| Formula | Space group | System | Theory | Remark | Result | measured |
|---|---|---|---|---|---|---|
| CoNi4Si10 | Immm | - | PW91 | - | electronic density of states near the Fermi level (within about 0.4 eV) 0.242 states/eV per atom | - |
| hexagonal tungsten trioxide | P6/mmm | - | WC | - | formation energy from the elements -2.2 eV per atom | WO3 (P21/c): formation enthalpy -195.7 kcal/mol (298 K) |
| cadmium hafnate (CdHfO₃) | Pm-3m | - | MS2 | - | calculated energy band gap 0.0 eV | - |
| NiAs-type chromium monotelluride | - | biaxial ε_∥ = +1.2%, (11-20) plane | DFT-PBE | - | magnetization M 1.8 μB per atom | unstrained CrTe (P63/mmc): saturation moment per atom 1.2 μB (extrapolated to 0 K) |
| SnZrSe₄ | P-4m2 | lattice fixed to that of ZrSnS₄ | DFT-PBE | - | electronic density of states near the Fermi level (within about 0.2 eV) 0.178 states/eV per atom | - |
| TaMo | Pm-3m | +0.5% biaxial strain in the (111) plane | DFT-PBE | - | average volume per atom 17 Å3/atom | - |
| LiPbVF6 | P-31c | - | DFT-r2SCAN | - | largest local spin magnetic moment μ_spin 1.850 Bohr magnetons | - |
| Ba4Sc2Ni2O9 | Fmmm | - | PBE+U | - | formation energy from the elements -2.8 eV per atom | - |
| ordered Ga₀.₅Al₀.₅As | Cm | - | MACE-MPA-0+D3(BJ) (machine-learned potential) | - | average volume per atom 23 Å3/atom | - |
| Mn₂IrBa₃O₉ | R3m | biaxial ε_∥ = -4.5%, (0001) plane | DFT-PBE | - | calculated energy band gap 0.0 eV | - |
| TiZrSn₂O₆ | Pmm2 | uniaxial [010] strain of +3% | DFT-r2SCAN | doubtful | orientationally averaged effective hole mass (harmonic average) 0.528 mₑ | - |
| AlGaIn₂N₄ | P3m1 | ε_biax = +1.5% in the (11-20) plane, all other strains zero | PET-OMAD-S (machine-learned potential) | - | energy relative to the unstrained structure 6.740 meV atom⁻¹; avg. in-plane stress (+ = tension) 5.254 GPa | - |